Calculated properties

- Sc3Ga2N5 in C2/m, -0.75% biaxial strain in the (100) plane: DFT-PBEsol hole effective mass mh* harmonically averaged over directions 0.435 mₑ, total energy per atom referenced to zero strain 1.704 meV per atom, ⟨σ∥⟩ (tension positive) -3.309 GPa